Computed values

Compound & Space group & Case & Method & Remark & Result \\
\hline
amorphous Si3N4 with 4.3 NH2 and 4.3 NH per nm² & - & tetrakis(dimethylamido)hafnium adsorbed on a full inhibitor layer of butyltrihydroxysilane (bound by Si(nBu)(OH)3 + NH2* → SiC4H11O3* + NH3; 3.4 per nm²), less one molecule per cell,, 1.16 nm² cell, gas at 10 Pa & transition-state theory on r2SCAN+rVV10 & not checked against measurements; one patch of a glass that a learned potential made; the reference layer relaxed to a lower form; the slab has a lower form; with estimated vibrations & log10 of the equilibrium fractional coverage by the intact molecule at 250 °C, ignoring reactions -3.9 \\
In-Zn-O in the amorphous phase (In:Zn at. ratio 2:1) & - & O atom (bonded to 4 In; 2.82 Å from the defect) at interstitial H (charge -1; as a hydroxyl; nearest metals Zn at 2.5 Å, Zn at 2.6 Å, In at 2.6 Å, In at 2.6 Å and In at 2.8 Å) & HSE06 on r2SCAN geometries & such values missed their lab check; a learned potential made the glass; it may ionize in a larger cell; metals trap two of the electrons, and in HSE06 such forms are almost never as stable as charge +1; includes a lasting rearrangement of the glass & ¹⁷O quadrupole coupling constant (C_Q) 1.89 MHz \\
gaseous TeMePh & - & - & PBE0-D3(BJ) & - & shortest Te-C bond length (center to ligand) 2.103 Å; upper end of the range of central Te to ligand C distances 2.130 Å; IAO atomic charge at the Te centre 0.34 e; Bader charge of the central Te atom 0.50 e \\
aniline adsorbed on bare In0.5Ga0.5As(110) & - & 0.69 intact molecules per nm² & RPBE-D3//r2SCAN+rVV10 & the same calculation in r2SCAN+rVV10 missed its lab check; the alloy is an ordered stand-in & adsorbate binding energy E_b (more negative = stronger binding) -1.10 eV \\
dissociative attachment of a free electron to SnClBr3 (gas phase, products SnBr3⁻ and Cl) & - & - & CCSD(T)//ωB97X-D3(BJ) & not checked against measurements & thermodynamic threshold (T = 0 K) -0.56 eV \\
SF4 adsorbed on bare RuAl(110) & - & coverage 1.00 per nm², intact & rev-vdW-DF2 & the same calculation in r2SCAN+rVV10 missed its lab check; at best metastable, as a reacted form is lower in r2SCAN+rVV10 & adsorbate binding energy E_b (more negative = stronger binding) -0.22 eV \\
single Ru adatom on the Cu_0.75Pd_0.25 top layer of Cu(100) & - & - & transition-state theory on r2SCAN+rVV10 & not checked against measurements; the added element's arrangement is assumed & site-to-site jump frequency per path along the easiest direction at 25 °C 0.13 s⁻¹; site-to-site jump frequency per path along the easiest direction at 100 °C 70 s⁻¹; site-to-site jump frequency per path along the easiest direction at 250 °C 88000 s⁻¹; site-to-site jump frequency per path along the easiest direction at 400 °C 4.6e+06 s⁻¹ \\
Mo(110) (clean surface) & - & reaction MoOCl4 → MoCl4* + O* at a full inhibitor layer of butanal (bound by butanal → C4H7O* + ½ H2; 5.9 per nm²), lateral cell area: 1.54 nm² & r2SCAN+rVV10 & an unconfirmed saddle; its electronic state is in doubt & shorter of the two Mo-O distances involved in the reaction at the transition state 1.79 Å; reacting Mo-O distance at the transition state (longer of two) 2.59 Å \\
amorphous SiOₓ with x = 1.75 (modelled as Si40O70) & - & one H2 molecule, at one cell's lowest site, centred 3.08 Å from the nearest atom of the undisturbed glass, closest contact H to O 2.73 Å, at rest & r2SCAN+rVV10 & the glass is a bond-switching model & largest harmonic wavenumber of the guest species with the host immobilized 4360 cm^-1; 2nd largest harmonic wavenumber of the guest species with the host immobilized 210 cm^-1; 3rd highest guest harmonic frequency in the frozen-host approximation 200 cm^-1; 4th highest harmonic vibrational wavenumber of the guest in the rigid glass 150 cm^-1 \\
O interstitial in a TaC(001)/monoclinic HfO2(001)/TaC(001) stack & - & in m-HfO2, 7.9 Å from the electrode surface plane at interface 1, areal density 7.5×10¹³ cm⁻² & r²SCAN & one site in one model; the defect moves or rebonds away from this site; includes a wider rearrangement of the stack; a lone defect's would differ; only one void was searched; not checked against measurements & formation energy at the Fermi energy of the electrode, using the O2 molecule as the chemical potential reference -4.66 eV \\
amorphous indium gallium zinc oxide with an atomic ratio of In:Ga:Zn = 1:1:4 & - & In atom (with a share of the trapped electrons; neighbours O at 2.08, 2.12 and 2.15 Å; nearest metal In at 2.77 Å; 4.23 Å from the defect) at interstitial H (charge -1; as a hydroxyl; nearest metals Ga at 2.5 Å, Zn at 2.7 Å, In at 2.8 Å, Ga at 3.4 Å and Zn at 3.6 Å) & r²SCAN & a learned potential made the glass; metals trap two of the electrons, and in HSE06 such forms are almost never as stable as charge +1; includes a lasting rearrangement of the glass & increase in s-electron count within the atomic sphere relative to the same atom without the defect 0.13 \\
layered hexagonal (held flat) AlN with In on 33.3% of the cation sites & - & clamped to the wurtzite phase's (0001) plane at -2% biaxial strain, one quasi-random Al32In16N48 cell & LDA & not checked against measurements & energy relative to the wurtzite film 651.1 meV per formula unit \\
HfO2/SiO2 (both amorphous) between (001)-oriented TiN electrodes with O added at an areal density of 1.7 nm⁻² & - & O atom (bonded to 1 Ti at 2.06 Å, 2 Hf at 2.14 to 2.21 Å and 1 La at 2.48 Å; bonded to the added La; 2.1 Å into the amorphous HfO2 from the electrode's outer plane) at La on Hf's site (2.9 Å into the amorphous HfO2 from the electrode's outer plane) in a stack & PBEsol ΔSCF on r2SCAN geometries & atoms' shifts narrowly missed their lab check; one small model of the interface; includes a wider rearrangement of the stack & ΔBE (O 1s, same atom, with defect minus without) -0.41 eV; initial-state contribution to the O 1s core-level shift relative to the same atom without the defect -0.31 eV; core-hole screening contribution to the O 1s shift with respect to the same atom in the absence of the defect -0.10 eV \\
thermal ALD of Ir on Ir(111) from Ir(C2H4)2(acac), then HCOOH & - & doses: 10 Pa for 2 s then 100 Pa for 10 s, with 5 s purges, acac: acetylacetonate & a mean-field microkinetic model on rev-vdW-DF2 (worse than guessing on published processes) & this model missed its lab check; the model has no sink for the precursor's carbon, so any that stays limits growth; no growth of Ir, with solid C favoured; that may be false, as this functional puts deposition too far uphill & net Ir growth per cycle at 100 °C 0.00 atoms/nm² \\
polar o-phase HfO2 with Ce on 6.25% of cation sites, the dopants occupying neighbouring cation planes one after another, perpendicular to the Pca2_1 c axis & - & lowest unconstrained ferroelectric switching pathway identified for 32 f.u., Hf30Ce2O64 supercell, zero external stress & HSE06 on r2SCAN+rVV10 geometries & - & computed band gap (at the transition state) 3.98 eV \\
Al2O3 in the amorphous state & - & reaction Al-O + H2S → Al-SH + H-O of one molecule with one Al-O bond, reactant geometry, molecule beside one Al–O bond (1.77 Å) picked for low saddle-point energy, attacked Al bound to 4 O, leaving O shared by 3 Al, angles of 91° and 138° with this bond & r2SCAN+rVV10 & a learned potential made the glass & QTAIM charge of the attacked Al center 2.49 e; net atomic charge of the leaving O from Bader analysis -1.66 e; AIM charge on the sulfur atom from the reactant molecule -0.08 e; Bader charge on the transferred H atom 0.02 e \\
ZrO2 & P42/nmc & tetragonal structure, in shear on (011) along [100], other stresses relaxed & HSE06 on r2SCAN geometries & on a coarse k-mesh that may miss the band edges & bandgap at the r2SCAN peak stress 5.71 eV \\
reaction Ru(acac)2(CO)* → Ru(acac)(CO)* + acac* on Ru(10-11) & - & acac: acetylacetonate & harmonic transition-state theory on RPBE//rev-vdW-DF2 & the barrier may be too low, as DFT didn't follow the whole path & log10 k_fwd (s⁻¹) at 200 °C 10.7; log10 k_fwd (s⁻¹) at 300 °C 11.2; log10 k_fwd (s⁻¹) at 400 °C 11.5; log10 of the site-normalized backward rate constant in s⁻¹ at unit coverages, 300 °C 4.6 \\
3C-SiC:N (F-43m, [N] = 1.8×10²¹ cm⁻³, 3.7% of Si sites) & - & periodic dopant array, charge state q = 0, cell fixed to the undoped r2SCAN lattice, local symmetry 3m, no SOC & LAK on r2SCAN geometries & not checked against measurements & doping-induced conduction band edge shift (aligned at the host cores) 0.115 eV; unfolded spectral weight of the conduction band minimum 86 %; fraction of the conduction band edge state on nitrogen 5.8 %; CBM exchange splitting ΔE_ex (minority − majority) -0.126 eV \\
monoclinic (P21/c) ZrO2 with Al on 12.5% of the cation sites and compensating vacancies on 3.12% of the O sites, with the dopants filling adjacent cation planes in turn, normal to the polar phase's a axis & - & stress-free, Zr28Al4O62 cell & r2SCAN+rVV10 & - & effective number of nearest neighbors of Al 5.2; average bond distance of Al to its bonded neighbors 1.909 Å; effective number of nearest neighbors of Zr 6.5; average bond distance of Zr to its bonded neighbors 2.133 Å; effective number of nearest neighbors of O 3.3; average bond distance of O to its bonded neighbors 2.099 Å \\
gaseous Ga(PH3) & - & name: (phosphine)gallium & ωB97M-V without VV10//ωB97X-D3(BJ) & not checked against measurements & average static electronic dipole polarizability 14.0 Å3 \\
Ne–Cr pair (neutral atoms, isolated) & - & lowest state found, referenced to the free atoms & scalar-relativistic Hartree-Fock & not checked against measurements & energy relative to the separated atoms at R = 2.6 Å 0.232 eV; energy relative to the separated atoms at R = 2.8 Å 0.154 eV \\
anatase-phase TiO2 with 1 Zn substituted for Ti and 1 O atom removed in a cell of 12 formula units & - & minimum-energy configuration among those tried, stress σ = 0, SG Cm, ideal anatase axes a ≤ b & PBEsol on r2SCAN+rVV10 geometries & not checked against measurements & site-averaged aa component of the Ti Born effective charge tensor 6.30 e; mean Born charge of titanium in the b direction 5.81 e; mean Z*_cc(Ti) 5.60 e; site-averaged aa component of the Zn Born effective charge tensor 2.74 e; mean Born charge of zinc in the b direction 1.91 e; mean Z*_cc(Zn) 2.79 e \\
aqueous cleavage of the Si-Si bond of SiH2-SiH2 in the ring SiH2(SiH2)3 (a cluster model of amorphous silicon) by water & - & model with 3 extra explicit waters, reacting directly in pure water without forming an adduct & ωB97M-V/SMD//B3LYP-D4 & this method missed its lab check & electronic complexation energy (reactant complex minus separated reactants) -22.8 kJ mol⁻¹; electronic energy of the first transition state relative to the separated reactants (Si-O forms, Si-Si breaks and H transfer) 52.5 kJ/mol; E_el(INT, bond broken, new group on the center) − E_el(separated reactants) 22.7 kJ mol⁻¹; electronic energy of the second transition state (2 hydrogen transfers) with respect to the isolated reactants 25.3 kJ mol⁻¹; electronic energy change from the isolated reactants to the product complex -132.5 kJ mol⁻¹ \\